Calculated properties

DFT-PBEsol gives tetragonal ZrNbC2 (P4/mmm) a volume of 11.8 Å³/atom.
B3LYP predicts that cubic LiLaNiSi (F-43m) (remark: doubtful: the cell is unstable against strain in DFT) has a C11 of 140.8 GPa, a C12 of 46.69 GPa and a C44 of -58.94 GPa.
DFT-r2SCAN gives Lu2ZnNi2 (Immm) (-3% uniaxial strain along [100]) a DOS near E_F (about ±0.2 eV) of 0.617 states/eV per atom, an energy relative to the unstrained structure of 5.620 meV/atom and a σ (uniaxial, tension positive) of -3.260 GPa.
BEEF-vdW gives CaInSeS (R3m) a ΔH_f of -1.19 eV per atom.
r²SCAN+SOC gives cubic AlAg3 (Pm-3m) a DOS near E_F (about ±0.2 eV) of 0.281 states/eV per atom.
DFT-r2SCAN gives rhombohedral ordered AlAs0.4Sb0.6 (R-3m) ([0001] axis strained uniaxially by +2%) an avg. transverse strain ε_T of -0.583 %.
TM gives NiPdGe2O8 (Imm2) (remark: doubtful: the average over energy may be far from the value at the Fermi level itself, and can even change the other way) a DOS near E_F (about ±0.4 eV) of 0.250 states/eV per atom.
DFT-r2SCAN gives tetragonal Sc2TiIn (P4/mmm) (cell parameters taken from Sc2ZrIn) an average nearest-neighbor distance of 3.125 Å and an average distance from the Ti site to its 12 nearest neighbors of 3.186 Å.